Computed values

C11H14BrNO2 (space group P-1)
functional: r2SCAN+rVV10
minimum C–Br interatomic distance: 1.91 Å

orthorhombic BaNi2P4 (space group #71)
functional: DFT-r2SCAN
electronic density of states at the Fermi level N(E_F): 0.27 per eV per atom

tetragonal Y2ScAgC (space group #123)
functional: DFT-r2SCAN
local magnetic moment on Y: 0.04 μB
local magnetic moment on Sc: 0.08 μB
local magnetic moment on Ag: 0.07 μB

HgVO3 (space group P-1)
functional: r2SCAN+rVV10
electron effective mass at 4° from [01−1]: 0.84 mₑ
effective electron mass at 26° to the b* axis: 3.8 mₑ
effective mass of conduction electrons along a direction inclined 4° to the reciprocal lattice vector a*: 9.6 mₑ

orthorhombic CdGa2Cl4 (space group #55)
functional: DFT-HSE06
calculated direct band gap: 3.40 eV
calculated SOC-corrected band gap: 3.39 eV

naumannite (Ag2Se)
functional: DFT-r2SCAN
imaginary part of the interband dielectric function at 0.5 eV: 4.2
imaginary part of the interband dielectric function at 0.75 eV: 3.7
imaginary part of the interband dielectric function at 1 eV: 3.5
imaginary part of the interband dielectric function at 1.25 eV: 3.6
imaginary part of the interband dielectric function at 1.5 eV: 3.8
imaginary part of the interband dielectric function at 2 eV: 6.5

rhombohedral BaNiRhCu (space group #160)
functional: DFT-r2SCAN
unscreened Drude plasma frequency ħω_p: 3.00 eV
minimum unscreened ħω_p over polarizations: 1.61 eV
position of the lowest plasmon resonance: 6.52 eV
plasmonic figure of merit −ε′/ε″ at 633 nm: 0.06
opaque-surface solar absorptance α_sol: 46 %
visible transmittance T_vis at a film thickness of 10 nm: 27 %

Mg4AgIn2 (space group Cmmm)
functional: DFT-r2SCAN
principal EFG component V_zz at the Ag site: -3.67 ×10²¹ V/m²
electric field gradient asymmetry η at the silver nucleus: 0.85
principal EFG component V_zz at the In site: -9.71 ×10²¹ V/m²
electric field gradient asymmetry η at the indium nucleus: 0.37
In NQCC (absolute value): 181 MHz
frequency of the uppermost In NQR line: 29.9 MHz

Cr2CoNi (space group Pmmm)
functional: DFT-r2SCAN
wavelength at the reflectance minimum: 700 nm
reflectivity at the dip: 53 %

YAu4In (space group P4/mmm)
functional: DFT-r2SCAN
ΔE_f: -0.51 eV atom⁻¹

CdRhF5 (space group C2/c)
functional: DFT-r2SCAN
electron m* (∥ c): 0.62 mₑ
m_e* (⊥ bc): 11 mₑ
electron effective mass m_e* along the b direction: 32 mₑ

orthorhombic Fe2CoNi5 (space group #55)
functional: DFT-r2SCAN
local magnetic moment on Fe: 3.11 μB
local magnetic moment on Co: 1.83 μB

hexagonal MnNi3 (space group #194)
functional: DFT-r2SCAN
Mn 3d orbital occupancy per atom: 5.7
DOS-weighted average of E − E_F over occupied Mn 3d states: -2.60 eV
Ni 3d orbital occupancy per atom: 8.8
DOS-weighted average of E − E_F over occupied Ni 3d states: -2.22 eV

Ca8CuN2 (space group C2/m)
functional: DFT-r2SCAN
wavelength at the reflectance minimum: 420 nm
reflectivity at the dip: 26 %

orthorhombic KPaWO6 (space group #74)
functional: DFT-r2SCAN
electron effective mass m*: 1.00 mₑ

CaPtGeO6 (space group P-31c)
functional: DFT-r2SCAN
B/G: 2.11
compressional wave velocity: 5.67 km s⁻¹
v_t: 3.06 km s⁻¹
average elastic wave velocity v_m: 3.41 km s⁻¹
Θ_D: 439 K
lower limit of lattice thermal conductivity: 1.2 W/(m K)

C18H32N8O2 (space group P-1)
functional: DFT-HSE06
calculated band gap: 3.63 eV

orthorhombic Ti8WSb2 (space group #71)
functional: DFT-r2SCAN
Sb 5p orbital occupancy per atom: 3.8
DOS-weighted average of E − E_F over occupied Sb 5p states: -4.21 eV

rhombohedral MoTeS (space group #160)
functional: r2SCAN+rVV10
average volume of molybdenum atoms by Bader partitioning: 14.3 Å3
average volume of tellurium atoms by Bader partitioning: 27.3 Å3
average volume of sulfur atoms by Bader partitioning: 22.3 Å3

tetragonal Mg3Au5 (space group #123)
functional: DFT-r2SCAN
remark: metallic, and in good metals electrons carry most of the heat
B/G: 4.01
compressional wave velocity: 3.32 km s⁻¹
v_t: 1.44 km s⁻¹
average elastic wave velocity v_m: 1.62 km s⁻¹
Θ_D: 186 K
lower limit of lattice thermal conductivity: 0.51 W/(m K)

CuGa2AsSe2 (space group Cmc21)
functional: DFT-r2SCAN
ΔE_f: -0.43 eV atom⁻¹

tetragonal SrPtIn3 (space group #107)
functional: DFT-r2SCAN
unscreened Drude plasma frequency ħω_p: 5.50 eV
minimum unscreened ħω_p over polarizations: 5.35 eV
position of the lowest plasmon resonance: 10.83 eV
plasmonic figure of merit −ε′/ε″ at 633 nm: 0.89
opaque-surface solar absorptance α_sol: 35 %
visible transmittance T_vis at a film thickness of 10 nm: 38 %

triclinic C24H10F10Hg (space group #2)
functional: r2SCAN+rVV10 shifted to the HSE06 gap
optical absorption edge at 1 μm⁻¹ (direct transitions only): 4.22 eV
calculated absorption onset energy minus bandgap: 0.04 eV
optical absorption edge at 10 μm⁻¹ (direct transitions only): 4.22 eV
direct absorption coefficient at 589 nm: 0.00 per μm
maximum theoretical PV efficiency for a 0.5-micrometer-thick absorber (direct absorption only): 0.0 %

triclinic CsNa2TiBr6 (space group #1)
functional: r2SCAN+U+rVV10
local magnetic moment on Ti: 0.90 μB

YNiB4 (space group Cmmm)
functional: DFT-r2SCAN
V/N: 9.6 Å³/atom

monoclinic La4Al2O9 (space group #14)
functional: DFT-r2SCAN
second-order elastic constant C46: 1.0 GPa

monoclinic LaSbO4 (space group #14)
functional: DFT-r2SCAN
V/N: 13.8 Å³/atom

triclinic CuMoF6 (space group #2)
functional: r2SCAN+U
magnetic moment per atom: 0.12 μB per atom

monoclinic Ce2UNpN6 (space group #14)
functional: DFT-r2SCAN
magnitude of m_s(Ce) with SOC: 0.76 μB
magnitude of m_s(Np) with SOC: 1.11 μB
total spin moment (SOC included): 2.86 μB per formula unit

LaCePr2N4 (space group P2/m)
functional: DFT-r2SCAN
V/N: 17.5 Å³/atom

rhombohedral Ag2Zn4Al (space group #166)
functional: DFT-r2SCAN
imaginary part of the interband dielectric function at 3 eV: 7.7
imaginary part of the interband dielectric function at 5 eV: 2.1

AgPt(SO4)2 (space group C2/m)
functional: DFT-r2SCAN
second-order elastic constant C46: 1.2 GPa